{"compound": "the aqueous cleavage of the Si-Cl bond of SiCl2(OH)-Cl by water (helped by HF)", "system": "3 further explicit waters, etchant at 1 mol/L, an alternative to the lowest path found, associative path", "method": "PBE0-D3(BJ)/SMD//B3LYP-D4", "remark": "this method missed its lab check", "ΔG‡(25 °C, largest rise from reactants or any earlier minimum) [kJ mol⁻¹]": 58.4}
{"compound": "the aqueous cleavage of the Si-Si bond of Si(OH)3-SiH3 (a cluster model of silicon) by water (helped by ethylenediamine)", "system": "3 further explicit waters, etchant at 1 mol/L, associative path", "method": "ωB97M-V/C-PCM//B3LYP-D4", "remark": "this method missed its lab check", "ΔG‡(25 °C, largest rise from reactants or any earlier minimum) [kJ mol⁻¹]": 44.6, "decadic logarithm of the Eyring–Polanyi rate per bond in s⁻¹ at 25 °C with etchant at 1 mol dm⁻³": 5.0}
{"compound": "the aqueous cleavage of the Si-O bond of Si(OH)2F-OSiH3 (a cluster model of SiO2) by acid hydrolysis with H3O⁺", "system": "3 further explicit waters, etchant at 1 mol/L, associative path", "method": "r2SCAN-D4/SMD//B3LYP-D4", "remark": "this method missed its lab check; probably too high, as the hydronium must stay beside the bond", "ΔG‡(25 °C, largest rise from reactants or any earlier minimum) [kJ mol⁻¹]": 77.1, "decadic logarithm of the Eyring–Polanyi rate per bond in s⁻¹ at 25 °C with etchant at 1 mol dm⁻³": -0.7}
{"compound": "Si–Si bond scission in Si(GeH3)2(OH)-SiH3 (SiGe cluster model) by aqueous F⁻", "system": "extra explicit waters: 3, etchant: 1 M, mechanism: associative, path: alternative to the lowest found", "method": "ωB97M-V/C-PCM//B3LYP-D4", "remark": "this method missed its lab check", "ΔG‡(25 °C, largest rise from reactants or any earlier minimum) [kJ mol⁻¹]": 64.1}
{"compound": "Ge–Si bond oxidation in Ge(OH)3-SiH3 (SiGe cluster model) by aqueous H2O2", "system": "3 additional explicit water molecules, 1 M etchant, stepwise oxidation", "method": "ωB97M-V/SMD//B3LYP-D4", "remark": "this method missed its lab check; ωB97M-V's barriers for Ge and SiGe are far above those from measured etch rates", "ΔG‡(25 °C, largest rise from reactants or any earlier minimum) [kJ mol⁻¹]": 97.3, "decadic logarithm of the Eyring–Polanyi rate per bond in s⁻¹ at 25 °C with etchant at 1 mol dm⁻³": -4.3}
{"compound": "the aqueous cleavage of the Si-Br bond of SiH3-Br by HF2⁻", "system": "3 further explicit waters, etchant at 1 mol/L, associative path", "method": "LC-ωPBE-D3(BJ)/SMD//B3LYP-D4", "remark": "this method missed its lab check; rough, as its top isn't a saddle", "ΔG‡(25 °C, largest rise from reactants or any earlier minimum) [kJ mol⁻¹]": 29.5, "decadic logarithm of the Eyring–Polanyi rate per bond in s⁻¹ at 25 °C with etchant at 1 mol dm⁻³": 7.6}
{"compound": "reaction of OH⁻ with GeH(GeH3)F-H (a germanium cluster model) in water that breaks the Ge–H bond", "system": "extra explicit waters: 3, etchant: 1 M, mechanism: associative, path: alternative to the lowest found", "method": "LC-ωPBE-D3(BJ)/SMD//B3LYP-D4", "remark": "this method missed its lab check; rough, as a constrained structure stands in for a saddle; ωB97M-V's barriers for Ge and SiGe are far above those from measured etch rates", "ΔG‡(25 °C, largest rise from reactants or any earlier minimum) [kJ mol⁻¹]": 108.9}
{"compound": "the aqueous cleavage of the Si-O bond of Si(OH)2F-OSi(OH)3 (a cluster model of SiO2) by water", "system": "3 further explicit waters, in pure water, associative path", "method": "PBE0-D3(BJ)/SMD//B3LYP-D4", "remark": "this method missed its lab check", "ΔG‡(25 °C, largest rise from reactants or any earlier minimum) [kJ mol⁻¹]": 56.0, "common logarithm of the transition-state theory (TST) rate per bond per second in pure water at 25 °C": 3.0}
{"compound": "wet-etch step in which OH⁻(aq) breaks the Si-Si bond of SiH(GeH3)2-SiH3 (cluster model of SiGe)", "system": "extra explicit waters: 3, etchant: 1 M, mechanism: associative", "method": "ωB97M-V/SMD//B3LYP-D4", "remark": "this method missed its lab check", "ΔG‡(25 °C, largest rise from reactants or any earlier minimum) [kJ mol⁻¹]": 62.5, "decadic logarithm of the Eyring–Polanyi rate per bond in s⁻¹ at 25 °C with etchant at 1 mol dm⁻³": 1.8, "log_10 of the per-bond second-order Eyring rate constant (M⁻¹ s⁻¹) at 25 °C in the dilute limit": 1.8}
{"compound": "Si–N bond cleavage by HF2⁻ at Si(OH)2-NH in the Si(OH)2NH(SiH2NH)2 ring (silicon nitride cluster model) in aqueous solution", "system": "extra explicit waters: 3, etchant: 1 M, mechanism: associative", "method": "ωB97M-V/C-PCM//B3LYP-D4", "remark": "this method missed its lab check; ωB97M-V's Si-N barriers are far below those from measured etch rates", "ΔG‡(25 °C, largest rise from reactants or any earlier minimum) [kJ mol⁻¹]": 67.0, "decadic logarithm of the Eyring–Polanyi rate per bond in s⁻¹ at 25 °C with etchant at 1 mol dm⁻³": 1.0}
{"compound": "aqueous Ti-O scission with H3PO4 as the etching species (Ti(OH)2F-OTi(OH)3 cluster for TiO2)", "system": "explicit solvation by 3 extra H2O, etchant conc. 1 M, alternate mechanism to the lowest found, via initial addition of the new ligand to the metal", "method": "ωB97M-V/SMD//B3LYP-D4", "remark": "this method missed its lab check; rough, as a constrained structure stands in for a saddle; the metal has fewer neighbors than in many solids, so may react far more easily than its film; the metal may hold too few waters; ωB97M-V's barriers on metals are below measured ones; forms with a further bridge, which can be much lower, were left out", "ΔG‡(25 °C, largest rise from reactants or any earlier minimum) [kJ mol⁻¹]": 57.0}
{"compound": "the aqueous cleavage of the Si-O bond of Si(OSiH3)(OH)2-OH (a cluster model of SiO2) by H3PO4", "system": "3 further explicit waters, etchant at 1 mol/L, associative path", "method": "LC-ωPBE-D3(BJ)/SMD//B3LYP-D4", "remark": "this method missed its lab check", "ΔG‡(25 °C, largest rise from reactants or any earlier minimum) [kJ mol⁻¹]": 54.8, "decadic logarithm of the Eyring–Polanyi rate per bond in s⁻¹ at 25 °C with etchant at 1 mol dm⁻³": 3.2}
{"compound": "breaking of the Si–O bond by an aqueous F⁻ ion in a Si(NH2)3-OSiH3 cluster representing silicon oxynitride", "system": "extra explicit waters: 3, etchant: 1 M, mechanism: associative", "method": "ωB97M-V/C-PCM//B3LYP-D4", "remark": "this method missed its lab check", "ΔG‡(25 °C, largest rise from reactants or any earlier minimum) [kJ mol⁻¹]": 71.4, "decadic logarithm of the Eyring–Polanyi rate per bond in s⁻¹ at 25 °C with etchant at 1 mol dm⁻³": 0.3}
{"compound": "the aqueous cleavage of the Si-Si bond of Si(OSiH3)(SiH3)(OH)-SiH3 (a cluster model of silicon with oxygen) by HF", "system": "3 further explicit waters, etchant at 1 mol/L, associative path", "method": "PBE0-D3(BJ)/SMD//B3LYP-D4", "remark": "this method missed its lab check", "ΔG‡(25 °C, largest rise from reactants or any earlier minimum) [kJ mol⁻¹]": 77.1, "decadic logarithm of the Eyring–Polanyi rate per bond in s⁻¹ at 25 °C with etchant at 1 mol dm⁻³": -0.7}
{"compound": "neutral Ga–P bond hydrolysis in Ga(OH)2(H2O)–PH2 (GaP cluster model) in water", "system": "pure-water hydrolysis, 3 explicit water molecules added", "method": "LC-ωPBE-D3(BJ)/SMD//B3LYP-D4", "remark": "this method missed its lab check; the metal has fewer neighbors than in many solids, so may react far more easily than its film; the metal may hold too few waters; ωB97M-V's barriers on metals are below measured ones", "ΔG‡(25 °C, largest rise from reactants or any earlier minimum) [kJ mol⁻¹]": 56.9, "common logarithm of the transition-state theory (TST) rate per bond per second in pure water at 25 °C": 2.8}
{"compound": "aqueous cleavage of the Si-Si bond of Si(SiH3)(CH3)(OH)-SiH3 (a cluster model of silicon with carbon) by water", "system": "in pure water, 3 extra waters treated explicitly, direct reaction without adduct formation, not the most favorable pathway found", "method": "LC-ωPBE-D3(BJ)/SMD//B3LYP-D4", "remark": "this method missed its lab check", "ΔG‡(25 °C, largest rise from reactants or any earlier minimum) [kJ mol⁻¹]": 122.7}